Task: estimate the SevenNet-0 (machine-learned potential) result for P_S in Pb3SSeTe (#12) (sublattice concentration 1/6).
Answer: substitutional energy 1.35 eV

Q: What does r2SCAN give for N_P (site 2 of 2) in GaAl5P3Sb3 (#25) (sublattice concentration 1/6)?
A: The substitutional energy is 0.46 eV.

Q: What does rev-vdW-DF2 give for I_Se (site 6 of 7) in Hf3Zr2Se7Te3 (#156) (sublattice concentration 1/21) (remark: doubtful: it includes the strain energy of another functional's geometry)?
A: The substitutional energy is 0.50 eV.

Q: What does HSE06 give for Mo_Zr (7-fold site) in Zr5InPb3 (#193) (sublattice concentration 1/20)?
A: The substitutional energy is 2.20 eV.

Task: estimate the PBEsol result for Sc_Y in Y3Al5O12 garnet (sublattice concentration 1/12).
Answer: substitutional energy 0.68 eV

Q: What does SevenNet-l3i5 (machine-learned potential) give for Ga substituting for Zn in B2 YZn (Pm-3m) (1 in 16)?
A: The substitutional energy is -0.54 eV.

Task: estimate the r2SCAN result for Hg_Ga in Ca3Ag3Ga (#2) (sublattice concentration 1/4).
Answer: substitutional energy 0.00 eV

Q: What does HSE06 give for C_O in SrCu7O12 (#204) (sublattice concentration 1/24) (remark: doubtful: the cells may differ in a second way, such as a distortion that only some of them made, so their differences needn't come from the stated change)?
A: The substitutional energy is -0.78 eV.

Q: What does PBEsol give for Se_Cl (site 2 of 2) in Na2CaPbCl6 (#146) (sublattice concentration 1/18)?
A: The substitutional energy is 3.09 eV.

Task: estimate the PET-OMat-S (machine-learned potential) result for W substituting for Si in Ti5Si3 (P63/mcm) (1 in 12).
Answer: substitutional energy 3.18 eV

Q: What does PBEsol give for Ga_Si in Cu4NiSi2S7 (#1) (sublattice concentration 1/4)?
A: The substitutional energy is 0.04 eV.

Q: What does PET-MAD-S 1.6 (machine-learned potential) give for S_As (site 2 of 2) in In8N3As5 (#119) (sublattice concentration 1/10)?
A: The substitutional energy is -1.26 eV.

Q: What does TM give for Ti_Sn in CaBi2SnO6 (#146) (sublattice concentration 1/4) (remark: doubtful: it includes the strain energy of another functional's geometry)?
A: The substitutional energy is -3.89 eV.

Task: estimate the HSE06 result for S_N (next to 2 Ge) in Y2ZnGeN4 (#6) (sublattice concentration 1/16) (remark: doubtful: it includes the strain energy of another functional's geometry).
Answer: substitutional energy -1.62 eV

Q: What does r2SCAN give for Ni_Cu (site 3 of 3) in Ti3Cu4Al (#25) (sublattice concentration 1/16)?
A: The substitutional energy is -0.36 eV.

Task: estimate the SevenNet-l3i5 (machine-learned potential) result for Ru substituting for Zn in ZnAl2O4 spinel (Fd-3m) (1 in 4).
Answer: substitutional energy 5.24 eV

Q: What does PBEsol give for Au_V in scheelite-type YVO4 (sublattice concentration 1/4)?
A: The substitutional energy is 11.92 eV.

Task: estimate the LDA result for Al_Zn (site 1 of 4) in Hg3Zn4Te7 (#8) (sublattice concentration 1/12) (remark: doubtful: it includes the strain energy of another functional's geometry).
Answer: substitutional energy 0.67 eV

Task: estimate the r²SCAN+rVV10 result for Pb_Ta in 1T-TaS2 (sublattice concentration 1/18).
Answer: substitutional energy 3.74 eV

Task: estimate the PBEsol result for In_Sn in Ti4CoSn (#124) (sublattice concentration 1/4).
Answer: substitutional energy 0.57 eV

Task: estimate the PBEsol result for a sodium substitutional on scandium in AlB2-type scandium diboride (1 in every 8 substituted).
Answer: substitutional energy 4.33 eV

Q: What does SevenNet-0 (machine-learned potential) give for P_O in CuBiO2 (#71) (sublattice concentration 1/16)?
A: The substitutional energy is 3.27 eV.

Task: estimate the r²SCAN+SOC result for Pb_Sb in CoNi2Sb (#123) (sublattice concentration 1/8).
Answer: substitutional energy 1.31 eV

Q: What does PET-OMat-S (machine-learned potential) give for Ti_Nb (site 2 of 2) in Nb3MnSe6 (#182) (sublattice concentration 1/12)?
A: The substitutional energy is -0.41 eV.